Simulation summary

According to r²SCAN+SOC, monoclinic AuV$_2$ (C2/m, no. 12) (uniaxially strained by -2.4% along [001]) has an atomic volume of 14.5 A^3/atom.
According to Stillinger-Weber (force field), Hg7S2Se3Te2 (R3m) has an atomic volume of 28.6 A^3/atom.
According to r²SCAN+D3(BJ), hexagonal Sb2Te (P-3m1) has an atomic volume of 31.7 A^3/atom.
According to DFT (r2SCAN), monoclinic Ba$_2$CdMgSe$_6$Zn$_2$ (C2/m, no. 12) ((010)-plane biaxial strain: -1.6%) has an atomic volume of 25.4 A^3/atom.